## Ti(CH3)Cl3* → Ti(CH3)Cl2* + Cl* on the Al-terminated Al3Ti(110) surface
rev-vdW-DF2 results
TS Ti···Cl distance (bond cleavage): 4.32 Å
ν_imag of the transition state (magnitude, slab frozen): 26 cm⁻¹
net adsorbate charge at the transition state from Bader analysis: -1.80 e
zero-point energy correction to the forward activation energy: -0.03 eV